Simulation summary

formula; symmetry; case; method; remark; result
zinc-blende Si0.5Ge0.5; F-43m, #216; Ag atom occupying a Si lattice site, ordered alloy, q = -2, S = 1/2, approximately C1 symmetry; DD-PBE0 on HSE06 geometries; -; "summed spin population Σρ(Ag) 0.15 electrons; summed spin population Σρ(Ge) 0.56 electrons; summed spin population Σρ(Si) 0.29 electrons"
magnesium oxide (MgO); -; Sc–Sc complex (Sc(Mg)–Sc(Mg)), charge +1, spin 1/2, about D2h symmetry, nucleus: O with 4 Mg at 2.06 to 2.16 Å and 2 Sc at 2.15 to 2.16 Å, 2.15 Å from the atom with the most spin, mean of 2 alike; r2SCAN on HSE06 geometries; in a test radical the isotropic part was over 25% off the all-electron value; "a_iso(¹⁷O) -1.06 MHz; ¹⁷O dipolar hyperfine coupling T (A∥ = a_iso + 2T) -4.22 MHz"
adsorbate-free Ir (111) facet; -; "C atom (bonded to 3 H and C; one of 3 alike) of intact adsorbed tBuNH2, coverage 0.98 × 10¹⁴ cm⁻²"; r2SCAN+rVV10; -; "shortest C–H bond length 1.09 angstrom; longest C–H bond 1.10 angstrom; internuclear distance of the carbon-carbon bond 1.52 angstrom; vertical position with respect to the top non-H surface atom prior to adsorption 3.3 angstrom"
reaction MoF5(g) + 27/4 SiH2I2(g) → MoSi2(s) + 1/4 SiF4(g) + 4 SiFI3(g) + 1/2 SiHI3(g) + 13/2 H2(g); -; -; RPBE//rev-vdW-DF2; this method missed its lab check, putting depositions too far uphill; "electronic contribution to the reaction energy -5.76 eV; Gibbs free energy of reaction at 200 °C and 1 bar partial pressure of each gas -7.02 eV; Gibbs free energy of reaction at 300 °C and 1 bar partial pressure of each gas -7.24 eV; Gibbs free energy of reaction at 400 °C and 1 bar partial pressure of each gas -7.48 eV"
wurtzite AlN; P63mc; Sn on Al's site, charge 0, spin 1/2, about Cs symmetry, nucleus: Al with 4 N at 1.89 to 1.90 Å, 5.22 Å from the atom with the most spin; HSE06 hybrid DFT; "this charge is never the stable one; rough, as it's sensitive to the k-mesh; the isotropic part lacks core polarization"; "smallest-magnitude principal value of the ²⁷Al hyperfine tensor 9.49 MHz; intermediate-magnitude principal value of the ²⁷Al hyperfine tensor 9.72 MHz; largest-magnitude principal component of A(²⁷Al) 10.6 MHz"
gaseous BaH2; -; name: barium dihydride; binary-encounter-Bethe (BEB) theory on G0W0 levels//ωB97X-D3(BJ); "not checked against measurements; too low, as an outer core shell is left out"; "total electron impact ionisation cross-section at 8 eV 0.654 Å²; total electron impact ionisation cross-section at 10 eV 2.64 Å²; total electron impact ionisation cross-section at 12 eV 4.26 Å²; total electron impact ionisation cross-section at 15 eV 5.96 Å²; total electron impact ionisation cross-section at 20 eV 7.53 Å²; total electron impact ionisation cross-section at 30 eV 8.51 Å²"
silicon (Si); -; Mn–Au complex (Mn(i)–Au(Si)), charge -1, spin 5/2, about C3v symmetry, nucleus: Si with 3 Si at 2.32 Å and 1 Au at 2.33 Å, 4.84 Å from the atom with the most spin; PBEsol on HSE06 geometries; "not a gapped ground state in this method; sensitive to the k-mesh; the isotropic part lacks core polarization"; "isotropic HFCC of ²⁹Si 2.37 MHz; anisotropic HF interaction constant b for ²⁹Si (defined by A∥ = a + 2b) -0.45 MHz"
Zn-substituted GaP (F-43m, 3.12% Zn occupancy on the Ga site, 7.7×10²⁰ cm⁻³); -; regularly spaced neutral dopants, constrained to the pristine r2SCAN cell, no SO coupling; LAK on r2SCAN geometries; the same calculation in HSE06 missed its lab check; "optical (conductivity) effective mass of holes 0.494 m_0; bare plasma energy 1.47 eV"
a-GaZnO (Ga:Zn = 1:1); -; "O atom (bonded to 1 Ga and 2 Zn; 3.34 Å from the defect) at interstitial H (charge -1; as H on metal; nearest metals Ga at 1.5 Å, Zn at 2.8 Å, Zn at 2.9 Å, Ga at 3.1 Å and Ga at 3.2 Å)"; LAK on r2SCAN geometries; "such values missed their lab check; a learned potential made the glass; usually not the lowest form at this charge; the sign means little, as η is near 1"; ¹⁷O quadrupole coupling C_Q (eQV_zz/h) -3.80 MHz
a-InGaO (In:Ga = 1:1); -; "O atom (bonded to 3 Ga; 3.01 Å from the defect) at an O vacancy (charge +2; the missing O was bonded to 1 In and 2 Ga; nearest metals Ga at 1.9 Å, Ga at 2.1 Å, In at 2.4 Å, In at 3.4 Å and In at 3.6 Å)"; LAK on r2SCAN geometries; "such values missed their lab check; a learned potential made the glass"; ¹⁷O quadrupole coupling C_Q (eQV_zz/h) 5.87 MHz
beta-Si3N4; P63/m; Hf on Si's site next to Si on N's site, in its lowest form at each charge; r2SCAN meta-GGA; "the supercell may bias an open shell's anisotropy; not checked against measurements"; "change in formation energy per unit tensile biaxial strain in the (001) plane for charge state -2 with the Fermi level at the valence band maximum -397 meV/%; strain sensitivity of the defect formation energy under [100] uniaxial tensile stress, signed minimum over orientations (q = -2, Fermi level at VBM) -197 meV/%; max. dE_f/dε over orientations (uniaxial stress ∥ [100], tensile ε > 0, q = -2, E_F = E_VBM) 25 meV/%"
amorphous In-Ga-Zn-O (In:Ga:Zn = 1:1:2); -; "In atom (neighbours O at 2.14, 2.16, 2.19, 2.24 and 2.46 Å; H at 1.87 Å; nearest metal Zn at 2.97 Å; 1.87 Å from the defect) at an O vacancy holding one H (charge 0; as H on metal; the missing O was bonded to 3 In and 1 Zn; nearest metals Zn at 1.9 Å, In at 2.0 Å, In at 2.3 Å, In at 2.6 Å and Zn at 3.7 Å)"; LAK on r2SCAN geometries; "not checked against measurements; a learned potential made the glass; it may ionize in a larger cell; the isotropic part lacks core polarization; this form is never the stable one in HSE06"; "A_iso(¹¹⁵In) 1098 MHz; smallest-magnitude principal value of the ¹¹⁵In hyperfine tensor 1065 MHz; principal value of A(¹¹⁵In) with the second-largest magnitude 1067 MHz; ¹¹⁵In hyperfine coupling tensor principal component (largest in magnitude) 1163 MHz"
Cr_ad on free-standing ML InSe; -; -; dielectric-dependent range-separated hybrid r2SCAN; such values missed their lab check; "(+/0) CTL above the VBM 2.08 eV; (+/0) CTL below the CBM 1.10 eV; ε(+1/0) vs. vacuum -4.87 eV; (0/−) CTL above the VBM 2.95 eV; (0/−) CTL below the CBM 0.23 eV; ε(0/-1) vs. vacuum -4.00 eV"
hydroxylated, reconstructed tetragonal SrTiO3(001) with a SrO termination, twofold Sr-bridging OH and lattice OH, following replacement of 0.8 OH per nm² by F; -; reaction OH(surface) + HF(g) → F(surface) + H2O(g), simulation cell with a 1.21 nm² cross-section parallel to the surface; RPA@PBEsol//r2SCAN+rVV10; not checked against measurements; ΔE_r averaged over coverage from 0 to this value -0.77 eV
amorphous In-Ga-Zn oxide (In:Ga:Zn = 3:1:2); -; "Ga atom (neighbours O at 1.86, 1.88, 1.94 and 2.30 Å; nearest metal Ga at 2.97 Å; 1.69 Å from the defect) with the most spin in its sphere at an O vacancy with one H 2.7 Å away (charge 0; as H on metal; the missing O was bonded to 1 In, 1 Ga and 2 Zn; the metals nearest to the vacant site are Ga at 1.7 Å, In at 2.0 Å, Zn at 2.8 Å, Zn at 3.0 Å and Zn at 3.0 Å)"; r2SCAN meta-GGA; "not checked against measurements; a learned potential made the glass; it may ionize in a larger cell; this method's Ga and In couplings were 30 to 70% too small in two measured radicals; the isotropic part lacks core polarization; this form is never the stable one in HSE06"; "Fermi contact term of the ⁶⁹Ga nucleus 1814 MHz; smallest-magnitude principal component of the ⁶⁹Ga HFC tensor 1749 MHz; intermediate-magnitude principal component of the gallium-69 hyperfine interaction 1751 MHz; ⁶⁹Ga HFC tensor principal value of greatest magnitude 1941 MHz"
amorphous Ga2O3; -; "Ga atom (bonded to 4 O; 3.66 Å from the defect) at interstitial H (charge -1; as H on metal; nearest metals Ga at 1.6 Å, Ga at 2.0 Å, Ga at 3.1 Å, Ga at 3.6 Å and Ga at 3.6 Å)"; r2SCAN meta-GGA; "not checked against measurements; a learned potential made the glass; usually not the lowest form at this charge; without the cell's charged background, about 0.2 eV higher per unit of positive charge; with the core hole its sign may differ"; "initial-state chemical shift of the Ga 1s binding energy from its mean in the defect-free film 0.30 eV; initial-state gallium 1s core-electron binding energy minus that of the same atom without the defect -0.16 eV"
dissociation of adsorbed HCOOH into adsorbed COOH and H on Rh(211) at an EtCp precoverage of 1.7 nm⁻²; -; 1.78 nm² of surface per periodic cell; rev-vdW-DF2; "this method missed its lab check on clean surfaces' barriers; any barrier to entering the layer is left out"; transition-state energy referenced to the vapour-phase reactant -0.83 eV
amorphous HfO2 with a surface OH density of 6.7 nm⁻²; -; "band of the antisymmetric Hf-O stretch of O bonded to three Hf (mixed with the skeletal bend at Hf bonded to two Cl and four O; Hf-O stretch of O bonded to two Hf; one mode per cell) at the reacting site after the step O-H* + O-HfCl3* → (O)2HfCl2* + HCl (earlier: HfCl4 binds at O-H and loses Cl as HCl), cell covering 1.2 square nanometres"; rev-vdW-DF2; "such values missed their lab check in r2SCAN+rVV10; one small patch, and a learned potential made the glass; the product may have lower forms"; harm. freq. 719 cm-1
OH⁻/N(CH3)4⁺ etching of the Si-H bond of SiF3-H in water; -; 3 additional explicit water molecules, 1 M preassociated etchant, associative pathway; ωB97M-V/SMD//B3LYP-D4; "this method missed its lab check; in ωB97M-V/SMD it lies below a neighboring minimum, so is no barrier from that side"; Gibbs free energy change ΔG on going from the separated reactants to the second TS (Si–O bond formation) at 25 °C -51.8 kJ mol⁻¹
clean α-Al2O3(1-102) slab; -; "C atom (bonded to O and 2 C; one of 2 alike) of intact adsorbed acetylacetone (enol), coverage 0.82 × 10¹⁴ cm⁻²"; HSE06 ΔSCF on r2SCAN+rVV10 geometries; "not checked against measurements; at best metastable, as a reacted form is lower; less sure, as electrons probably drifted into a level that the hole pulls down"; carbon 1s core-level binding-energy shift relative to C bonded to O and 2 C in gaseous Hacac, C-O 1.25 Å, C-C 1.43 to 1.50 Å 0.35 eV
AlH(CH3)_ad on the NiAl(110) facet terminated by both Al and Ni and already bearing PF3 at a surface density of 3.2 nm⁻²; -; 0.94 nm² of surface per periodic cell; r2SCAN+rVV10//rev-vdW-DF2; the same calculation in rev-vdW-DF2 missed its lab check on clean surfaces; "formation energy relative to Al(s) and CH4(g) -0.81 eV; change in adsorbate binding energy from the clean surface (positive = weakened, negative = strengthened) -0.14 eV"
gallium nitride (GaN); -; H–Sn complex (H(i)–Sn(Ga)), net spin moment: 0 μB for charge +2, 1 μB for charge +1, metastable defect configuration for charge +2; HSE06 hybrid DFT; "one charge is never the lowest (negative U); the pair isn't bound at some charges; one vibration describes it poorly; such barriers missed their lab check, and real ones can be far lower"; hole capture barrier E_b (classical, CCD, initial charge state q = +1) 0.71 eV
a-GaZnO (Ga:Zn = 5:1); -; "O atom (bonded to 2 Ga and 1 Zn; 2.30 Å from the defect) at interstitial H (charge -1; as H on metal; nearest metals Ga at 1.5 Å, Zn at 2.1 Å, Ga at 2.5 Å, Ga at 2.8 Å and Ga at 2.9 Å)"; r2SCAN meta-GGA; "not checked against measurements; a learned potential made the glass; usually not the lowest form at this charge; without the cell's charged background, about 0.2 eV higher per unit of positive charge; with the core hole its sign may differ"; "initial-state chemical shift of the O 1s binding energy from its mean in the defect-free film -0.55 eV; initial-state oxygen 1s core-electron binding energy minus that of the same atom without the defect -0.04 eV"
reaction CH3C(O)OOH + Si(OH)3(SbH2) → CH3COOH + Si(OH)3(OSbH2) in aqueous solution; -; solutes in molecular (undissociated) form, 1 M in pure water, implicit solvation only; PBE0-D3(BJ)/SMD//B3LYP-D4; checked against only a few measurements; ΔG_rxn at 25 °C -413.6 kJ mol⁻¹
substitutional Mn on Co sites at the CoSi(001)/TiN(111) interface (B20 CoSi, Ti-terminated TiN); -; 1.15 nm² of interface per solute atom, surface cell ratio 6:15, relative rotation 0°, residual TiN strain 1.5% / -2.4%; r2SCAN meta-GGA; "not checked against measurements; an idealized interface, with no sites tried inside the TiN; r2SCAN probably overstates its magnetism; the host has moments that may be an artifact; the interface was relaxed in a higher electronic state; the conductor would break within itself first"; fracture-surface segregation energy of a substitutional solute relative to bulk CoSi, solute on the CoSi side (negative if bound) -0.38 eV
trigonal ditungsten carbide (W2C); P-31m, #162; one Cl atom captured by the C monovacancy, energetically preferred C site, Cl adjacent to 6 W and 7 C, includes forming the vacancy, chlorine uptake from HCl giving off H2, removed atom going to pure carbon; r2SCAN+rVV10 on rescaled r2SCAN geometries; not checked against measurements; "E_sol (no ZPE) 5.20 eV; ZPE-corrected solution energy (ZPE from r2SCAN) 5.21 eV"
CHCHCCHC* → CHCCHC* + CH* on the Si-terminated HfSi(210) surface (b < c < a); -; -; harmonic transition-state theory on optB88-vdW//rev-vdW-DF2; the same calculation in rev-vdW-DF2 missed its lab check on barriers; "log10 of the forward rate constant in s⁻¹ at 200 °C -2.2; log10 of the forward rate constant in s⁻¹ at 300 °C 0.5; log10 of the forward rate constant in s⁻¹ at 400 °C 2.5; log10 of the reverse rate coefficient in s⁻¹ per surface site at 300 °C, for unit coverages of the reacting species 5.2"
P on Zr's site in amorphous Cu50Zr50; -; mean over sites; r2SCAN meta-GGA; "not checked against measurements; a learned potential made the glass; only 1 site gave a value"; E_f of the substitutional defect relative to bulk P and bulk Zr -0.65 eV
cubic rhodium aluminide (RhAl); Pm-3m, #221; one S atom captured by the Rh monovacancy; RPBE on rescaled r2SCAN geometries; "not checked against measurements; the small cell strains the interstitial, raising its energy"; "log₁₀(N_vac/N_host) for a trapped S fraction of 0.5 at T = 100 °C -45.6; log₁₀(N_vac/N_host) for a trapped S fraction of 0.5 at T = 400 °C -25.7; log₁₀(N_vac/N_host) for a trapped S fraction of 0.5 at T = 800 °C -16.5"
the reaction Ru(EtCp)2* → Ru(cyclo[C(CH2CH3)CCHCHCH])(EtCp)* + H* on Ru(10-15) precovered with 11.8 H per nm²; -; 1.69 nm² cell; r2SCAN+rVV10//rev-vdW-DF2; "the same calculation in rev-vdW-DF2 missed its lab check on clean surfaces' barriers; an adsorbate's ring lies on the surface, and has nearly left its metal; an adsorbed state may be short-lived"; activation energy from the adsorbed reactant 0.96 eV
a shorted capacitor of polar (Pca21) HfO2 (001) between Hf-ended HfN(111) electrodes; -; 8 cation planes thick, rock-salt HfN strained to fit the film, abrupt single-domain model, polarization counted from cubic fluorite; HSE06 band edges on the r2SCAN+rVV10 line-up; "this method missed its lab check; the electrode is strained by up to 5.8%"; "electron barrier height for polarization directed away from the interface 1.54 eV; φ_Bn at the interface where P points from the film into the electrode 2.27 eV; φ_Bp at the interface where P points from the electrode into the film 4.63 eV; hole Schottky barrier height with polarization pointing toward the interface 3.91 eV"
amorphous In-Ga-Zn oxide (In:Ga:Zn = 1:4:1); -; "Ga atom (bonded to 4 O; 3.21 Å from the defect) at interstitial H (charge -1; as a hydroxyl; nearest metals Zn at 2.4 Å, Ga at 2.5 Å, In at 2.6 Å, Zn at 2.7 Å and Zn at 2.7 Å)"; HSE06 on r2SCAN geometries; "such values missed their lab check; a learned potential made the glass; it may ionize in a larger cell; metals trap two of the electrons, and in HSE06 such forms are almost never as stable as charge +1; the sign means little, as η is near 1"; ⁷¹Ga quadrupole coupling constant (C_Q) 13.7 MHz